With LAK, we obtain for cubic AlLiCs2H6 (Fm-3m) a ΔHf of -0.32 eV/atom.
Calculations on tetragonal Pb3SiO5 (I4/mcm) (at the lattice parameters of Ba3SiO5) with rSCAN yield a calculated bandgap energy of 2.11 eV.